With r²SCAN+rVV10, we obtain for S3SeSn2 in R-3m, #166 a first-neighbor distance r(Sn–S) of 2.58 Å and a first-neighbor distance r(Sn–Se) of 2.68 Å.
Calculations on CoMg14O16Zn in Pmmm, #47 with r²SCAN+U yield a first-neighbor distance r(Mg–O) of 2.08 Å, a first-neighbor distance r(Co–O) of 2.11 Å and a first-neighbor distance r(Zn–O) of 2.11 Å.
Calculations on AsSSe in C2/m, #12 with r²SCAN+rVV10 yield a S–S nearest-neighbor distance of 2.05 Å and a first-neighbor distance r(As–Se) of 2.38 Å.
Calculations on niobium pentafluoride in Pnma, #62 with r²SCAN+rVV10 yield a first-neighbor distance r(Nb–F) of 1.83 Å.
Calculations on Cr2TaTe6 in C2/m, #12 with r²SCAN+rVV10 yield a first-neighbor distance r(Cr–Te) of 2.71 Å and a first-neighbor distance r(Ta–Te) of 2.77 Å.
With r²SCAN+rVV10, we obtain for Cs2Nd2PaS6 in C2/m, #12 a first-neighbor distance r(Pa–S) of 2.74 Å, a first-neighbor distance r(Nd–S) of 2.85 Å and a first-neighbor distance r(Cs–S) of 3.51 Å.
Calculations on RhSi3Y2 in P63/mmc, #194 with r²SCAN yield a first-neighbor distance r(Rh–Si) of 2.35 Å, a first-neighbor distance r(Y–Rh) of 3.02 Å and a first-neighbor distance r(Y–Si) of 3.04 Å.
Calculations on Cd2K2PuTe4 in C2/m, #12 with r²SCAN+rVV10 yield a first-neighbor distance r(Cd–Te) of 2.80 Å, a first-neighbor distance r(Pu–Te) of 3.20 Å and a first-neighbor distance r(K–Te) of 3.62 Å.
With r²SCAN+rVV10, we obtain for C11H10ClCuN3O2 in P-1, #2 a first-neighbor distance r(N–H) of 1.03 Å, a first-neighbor distance r(C–H) of 1.08 Å, a first-neighbor distance r(C–O) of 1.26 Å, a first-neighbor distance r(C–N) of 1.34 Å, a first-neighbor distance r(Cu–N) of 1.95 Å and a first-neighbor distance r(H–Cl) of 2.15 Å.
With r²SCAN+rVV10, we obtain for Ca3Cu2Zn2Bi4 in P-3m1 a first-neighbor distance r(Cu–Bi) of 2.63 Å, a first-neighbor distance r(Zn–Bi) of 2.77 Å and a first-neighbor distance r(Ca–Bi) of 3.23 Å.
Calculations on NiPt6Sn in P4/mmm with r²SCAN yield a first-neighbor distance r(Ni–Pt) of 2.73 Å, a Pt–Pt nearest-neighbor distance of 2.73 Å and a first-neighbor distance r(Pt–Sn) of 2.80 Å.
Calculations on MgSr2Zn2 in P4/mbm, #127 with r²SCAN yield a Zn–Zn nearest-neighbor distance of 2.55 Å, a first-neighbor distance r(Sr–Zn) of 3.25 Å and a first-neighbor distance r(Mg–Zn) of 3.32 Å.